First-principles data

Formula & Symmetry & Theory & Result & experiment \\
\hline
C$_{5}$H$_{10}$Cl$_{4}$N$_{3}$O$_{2}$P$_{3}$ & P$\bar{1}$, triclinic & r²SCAN+rVV10 shifted to the HSE06 gap & refractive index at 589 nm for light polarized at 32° to b 1.66; n(589 nm) at 43° from c 1.68; refractive index at 589 nm for light polarized at 17° to a 1.68 & - \\
K2Ta2O3F6 & Pnma & r²SCAN shifted to the HSE06 gap & refractive index for 589 nm light polarised parallel to the a-axis 1.65; refractive index along the b axis at 589 nm 1.69; refractive index at 589 nm for light polarized along c 1.65 & - \\
SmMoO$_{4}$Br & P$\bar{1}$, triclinic & r²SCAN shifted to the HSE06 gap & refractive index along the b axis at 589 nm 1.96; refractive index (589 nm, nearly ⊥ bc plane) 2.09; n(589 nm) at 18° from c 2.13 & - \\
C$_{16}$H$_{13}$N$_{3}$O & Pc, monoclinic & r²SCAN+rVV10 shifted to the HSE06 gap & refractive index along the b axis at 589 nm 1.84; n(589 nm) at 22° from c 1.86; refractive index at 589 nm for light polarized at 15° to a 2.10 & - \\
Cs$_{3}$Na$_{3}$CdBr$_{8}$ & R$\bar{3}$m, rhombohedral & r²SCAN+rVV10 shifted to the HSE06 gap & RI at 589 nm (polarization ⊥ c) 1.72; refractive index at 589 nm for light polarized along c 1.74 & - \\
CdAtBr & P2$_{1}$/m, monoclinic & r²SCAN+rVV10 shifted to the HSE06 gap & refractive index at 589 nm for light polarized at 8° to a 2.34; refractive index n for 589 nm light polarised almost normal to the a–b plane 2.38; refractive index along the b axis at 589 nm 2.44 & - \\
Ag$_{3}$Zn$_{2}$F$_{8}$ & C2/m, monoclinic & r²SCAN shifted to the HSE06 gap & refractive index along the b axis at 589 nm 1.33; n(589 nm) at 8° from c 1.68; refractive index (589 nm, nearly ⊥ bc plane) 1.75 & - \\
CaZn$_{2}$Sb$_{2}$ & P$\bar{3}$m1, trigonal & r²SCAN+rVV10 shifted to the HSE06 gap & RI at 589 nm (polarization ⊥ c) 4.33; refractive index at 589 nm for light polarized along c 4.61 & - \\
Mg$_{2}$CdTeSe$_{2}$ & Cmc2$_{1}$, orthorhombic & r²SCAN+rVV10 shifted to the HSE06 gap & refractive index for 589 nm light polarised parallel to the a-axis 2.43; refractive index along the b axis at 589 nm 2.43; refractive index at 589 nm for light polarized along c 2.45 & - \\
Ge$_{4}$Sb$_{2}$Te$_{7}$ & R$\bar{3}$m, rhombohedral & r²SCAN+rVV10 shifted to the HSE06 gap & RI at 589 nm (polarization ⊥ c) 4.11; refractive index at 589 nm for light polarized along c 4.71 & Ge4Sb2Te7 (amorphous): refractive index = 3.4 (film, at 405 nm, 298 K) \\
Rb$_{3}$As$_{2}$Br$_{6}$Cl$_{3}$ & P$\bar{3}$m1, trigonal & r²SCAN+rVV10 shifted to the HSE06 gap & RI at 589 nm (polarization ⊥ c) 2.36; refractive index at 589 nm for light polarized along c 2.34 & - \\
Na$_{2}$Li$_{2}$TiS$_{4}$ & I$\bar{4}$2m, tetragonal & r²SCAN shifted to the HSE06 gap & RI at 589 nm (polarization ⊥ c) 2.05; refractive index at 589 nm for light polarized along c 2.00 & - \\
K2LiCuCl6 & P21/c & r²SCAN+rVV10 shifted to the HSE06 gap & refractive index along the b axis at 589 nm 3.53; refractive index at 589 nm for light polarized at 22° to a 2.10; n(589 nm) at 13° from c 4.64 & - \\
Cs$_{2}$Ni$_{3}$S$_{4}$ & P6$_{3}$/mmc, hexagonal & r²SCAN+rVV10 shifted to the HSE06 gap & RI at 589 nm (polarization ⊥ c) 2.61; refractive index at 589 nm for light polarized along c 2.44 & - \\
SmYS2Cl2 & Pmm2 & r²SCAN+rVV10 shifted to the HSE06 gap & refractive index for 589 nm light polarised parallel to the a-axis 2.17; refractive index along the b axis at 589 nm 2.29; refractive index at 589 nm for light polarized along c 2.07 & - \\
C₁₃H₁₃AgN₄O₃S & P1̄, No. 2 & r²SCAN+rVV10 shifted to the HSE06 gap & refractive index at 589 nm for light polarized at 38° to a 1.61; refractive index at 589 nm for light polarized at 31° to b 1.88; refractive index at 589 nm for light polarized at 54° to a 2.32 & - \\